Calculated properties

Compound & Space group & System & Theory & Azimuthally averaged tensile surface stress [N/m] \\
\hline
Ti4AlBi2 & I4/mcm & (100) surface, terminated by half a layer of Bi, with Ti, half a layer of Bi and Ti beneath & DFT-r2SCAN & 0.5 \\
Sc$_{2}$N & R$\bar{3}$m & (01$\bar{1}$2) slab, Sc-terminated, with Sc and 2 N beneath & DFT-r2SCAN & 1.2 \\
PbTaS2 & P63/mmc & (10-11) surface, ending in half a plane of Pb over S & DFT-r2SCAN & 0.3 \\
fct CoPt & - & (1 0 1) slab, CoPt-terminated, with CoPt beneath & DFT-r2SCAN & 2.5 \\
LaAsS & Pnma & (0 0 1) slab, LaS-terminated, with As beneath & DFT-r2SCAN & 0.8 \\
RuSn$_{2}$ & I4/mcm & (1 0 0) slab, Sn-terminated, with Ru beneath & DFT-r2SCAN & 0.1 \\
K$_{2}$OsCOBr$_{5}$ & Pnma & (0 1 1) slab, O-terminated, with KBr beneath & r2SCAN+rVV10 & 0.2 \\
MnNi$_{4}$ & I4/m & (1 1 0) slab, terminated by half a layer of Mn, with Ni beneath & DFT-r2SCAN & 2.1 \\
BaPtTaO$_{6}$ & P312 & (11$\bar{2}$2) slab, O-terminated, with 2 O beneath & DFT-r2SCAN & 0.3 \\
YIrGe$_{2}$ & Immm & (1 0 3) slab, YGe$_{2}$-terminated, with 2 Ge beneath & DFT-r2SCAN & 1.6 \\
EuAl$_{2}$Ge & Pnma & (2 1 0) slab, Al-terminated, with Ge beneath & DFT-r2SCAN & 1.0 \\
C10H18Cu2N4O10 & P-1 & (01-1) surface, ending in H (out of H2O2) over O (out of NHO), H, half a plane of H, H, N, NH (out of NHO), Cu, HO2 (out of H2O2) and H & r2SCAN+rVV10 & -0.1 \\